orthorhombic Zn5SSe3Te (Imm2) ((001) biaxial strain, ε = -1.5%) was studied in DFT-LDA (remark: doubtful), where its directionally averaged hole effective mass (harmonic mean) equals 0.465 m_0.
Within r2SCAN+rVV10, Na2CoSnO4 (C2/m) (-2% biaxial strain in the (001) plane) (remark: doubtful) is found to have a directionally averaged hole effective mass (harmonic mean) of 5.436 m_0.
Ba2Au3Sc3O8 (R32) was studied in DFT (PBE) (remark: doubtful), where its directionally averaged hole effective mass (harmonic mean) equals 2.094 m_0.
tetragonal SnZr2HfO8 (I-42m) was studied in optB88-vdW, where its directionally averaged hole effective mass (harmonic mean) equals 1.528 m_0.
monoclinic SnSiO4 (P21/c) ((001) biaxial strain, ε = +2.4%) was studied in r2SCAN meta-GGA, where its directionally averaged hole effective mass (harmonic mean) equals 1.508 m_0, its strain energy E_s equals 13.41 meV atom⁻¹ and its mean in-plane stress (negative in compression) equals 9.126 GPa.
hexagonal SnCdS2 (P-6m2) was studied in r2SCAN+rVV10, where its directionally averaged hole effective mass (harmonic mean) equals 1.024 m_0.
cubic KI (Pm-3m) was studied in DFT-LDA, where its directionally averaged hole effective mass (harmonic mean) equals 0.760 m_0.
Within DFT-LDA, Li2N2S3O3 (C2) (+2% uniaxial strain along [100], other dimensions held) (remark: doubtful) is found to have a directionally averaged hole effective mass (harmonic mean) of 1.840 m_0.
BiBr3 (P6322) (-4.5% biaxial strain in the (0001) plane, other dimensions held) was studied in r2SCAN+D3(BJ), where its directionally averaged hole effective mass (harmonic mean) equals 2.228 m_0, its strain energy E_s equals 31.80 meV atom⁻¹ and its mean in-plane stress (negative in compression) equals -3.852 GPa.
Within DFT (PBEsol), tetragonal ZnBa2N2 (I4/mmm) ((100) biaxial strain, ε = -2%) (remark: doubtful: the gap is so narrow that the bands may be inverted) is found to have a directionally averaged hole effective mass (harmonic mean) of 0.684 m_0.
Within revPBE, rhombohedral HfZn2SiO6 (R3) is found to have a directionally averaged hole effective mass (harmonic mean) of 3.008 m_0.
Within RPBE, Ge3Si3N8 (R-3m) (+0.5% biaxial strain in the (0001) plane) is found to have a directionally averaged hole effective mass (harmonic mean) of 0.815 m_0.
Within DFT-LDA, monoclinic SnSi2O6 (C2) is found to have a directionally averaged hole effective mass (harmonic mean) of 2.961 m_0.
Within DFT (PBE), trigonal AlGa2N3 (P3m1) ((0001) biaxial strain, ε = +1%) is found to have a directionally averaged hole effective mass (harmonic mean) of 0.609 m_0, a strain energy E_s of 2.923 meV atom⁻¹ and a mean in-plane stress (negative in compression) of 4.087 GPa.
Within DFT (PBE), cubic TiO2 (Fd-3m) ((001) biaxial strain, ε = -2.4%) (remark: doubtful) is found to have a directionally averaged hole effective mass (harmonic mean) of 1.293 m_0. Measurements on unstrained TiO2 (anatase, I41/amd) find a hole mass of 0.8 m_e (298 K).
cubic ZrMg4N4 (P-43m) ((001) biaxial strain, ε = +1.5%) was studied in DFT (PBEsol), where its directionally averaged hole effective mass (harmonic mean) equals 1.218 m_0.